{"formula": "tetragonal CaRh2O4", "sg": "P4_122", "xc": "DFT-r2SCAN", "formation enthalpy [eV per atom]": -1.60}
{"formula": "orthorhombic HgGeS", "sg": "Cmc2_1", "xc": "r²SCAN+rVV10", "formation enthalpy [eV per atom]": -0.12}
{"formula": "ReRuOsB6", "sg": "Pmn21", "xc": "r²SCAN, with independent particles", "optical constant k of the film at 248 nm": 2.38, "optical constant n of the film at a wavelength of 248 nm": 3.11}
{"formula": "tetragonal Sr2ZnF2 (1 0 5) surface", "sg": "I4/mmm", "xc": "DFT-r2SCAN", "workfunction [eV]": 2.92}
{"formula": "tetragonal LiZnGaGeP2S2", "sg": "P-42_1m", "xc": "DFT-r2SCAN", "phononic thermal conductivity κph parallel to the crystallographic a axis at 300 K from the BTE at the r2SCAN level [W/(m K)]": 18.23, "lattice thermal conductivity along the b axis at 300 K (BTE, r2SCAN) [W/(m K)]": 18.23, "c-axis κ_lat at 300 K from first-principles Boltzmann transport (r²SCAN) [W/(m K)]": 16.59, "phonon MFP at 50% of cumulative κL at 300 K from the Boltzmann transport equation with r2SCAN [nm]": 307.9, "average lattice thermal conductivity κL at 300 K without isotope scattering (Boltzmann transport equation, r2SCAN) [W/(m K)]": 18.41, "four-phonon scattering fraction for heat-carrying modes at 300 K from the Boltzmann transport equation with r2SCAN [%]": 7.7}
{"formula": "hexagonal ZnMoN2", "sg": "P6_3mc", "case": "spin polarisation off", "xc": "DFT-r2SCAN", "mass per unit volume [g cm⁻³]": 7.52, "cohesive energy [eV per atom]": 4.59}
{"formula": "hexagonal K2NiF6", "sg": "P6_3mc", "xc": "DFT-HSE06", "calculated smallest valence-to-conduction band separation at the same k-point [eV]": 4.62}
{"formula": "tetragonal ZrSn2O6", "sg": "P4_2/mnm", "case": "temperature: 300", "xc": "Boltzmann equation in the hybrid HSE06", "average lattice thermal conductivity at 300 K (HSE06) [W/(m K)]": 26.3, "LTC in the most thermally resistive direction at 300 K from the phonon Boltzmann equation at the HSE06 level [W/(m K)]": 24.00, "lattice thermal conductivity anisotropy ratio κ_max/κ_min at 300 K (BTE, HSE06)": 1.29, "mode-averaged relative phonon linewidth ⟨Γ/ω⟩ (HSE06 + BTE, 300 K) [%]": 1.10, "off-diagonal fraction κOD/κL at 300 K from phonon Boltzmann transport at the HSE06 level [%]": 2.00}
{"formula": "orthorhombic CsPtTe", "sg": "Pnma", "xc": "DFT-r2SCAN", "magnetic moment per atom [μB per atom]": 0.00}
{"formula": "orthorhombic LiMgPdAgSb2", "sg": "Pmm2", "xc": "r²SCAN+rVV10", "spectral width of the transparent region above the lowest plasmon frequency [eV]": 0.00, "hyperbolic bandwidth [eV]": 0.00, "CIE 1976 a,b chroma": 52, "CIELAB L*": 60, "a*": 51, "b* color value (+ yellow, − blue)": 12}
{"formula": "pilsenite (Bi4Te3)", "sg": "R-3m", "xc": "r²SCAN+D4", "shear modulus μ [GPa]": 14, "Young's modulus E [GPa]": 37}
{"formula": "tetragonal HfMn3Co4", "sg": "P4/mmm", "xc": "DFT-r2SCAN", "calculated Eg [eV]": 0.00}
{"formula": "CsCuGeSe3", "sg": "Fddd", "xc": "DFT-HSE06", "calculated smallest valence-to-conduction band separation at the same k-point [eV]": 1.90, "mass per unit volume [g cm⁻³]": 3.82, "formation energy ΔEcp relative to the most competing phases [meV atom⁻¹]": 51}
{"formula": "rhombohedral Zr3B4N (01-15) surface", "sg": "R-3m", "xc": "DFT-r2SCAN", "surface energy γ [J/m^2]": 2.68}
{"formula": "hexagonal LiV2N3", "sg": "P6_3/mmc", "xc": "a learned potential, on a structure that the potential relaxed and DFT didn't", "MLIP-relaxed volume (no DFT relaxation) [Å^3/atom]": 8.57, "MLFF formation energy E_form of the MLFF-optimised structure without DFT re-optimisation [eV per atom]": -0.816, "MLP-predicted formation energy with respect to competing phases for a structure relaxed by the MLP only, without DFT [meV atom⁻¹]": 174}
{"formula": "orthorhombic SrGe2O5", "sg": "Pbam", "xc": "DFT-HSE06", "calculated smallest valence-to-conduction band separation at the same k-point [eV]": 4.27, "mass per unit volume [g cm⁻³]": 5.62, "formation energy ΔEcp relative to the most competing phases [meV atom⁻¹]": 59}